Calculated properties

At the DFT (r2SCAN) level, monoclinic Co2CuIn4 intermetallic (space group C2/m) shows a mean density of states in a window of roughly ±0.2 eV centred on E_F of 0.457 states/eV per atom, a degree of spin polarisation around E_F of -28.97 % and a largest local magnetic moment (spin contribution) of 1.665 μB.

At the DFT (LDA) level, a nanosheet of Ge2SeTe (+3% uniaxial strain along a shortest lattice vector) shows a directional harmonic mean hole mass ⟨1/m_h*⟩⁻¹ of 0.088 mₑ, an E_strain of 4.886 meV/atom and a 2D uniaxial stress σ (positive in tension) of 1.282 N/m.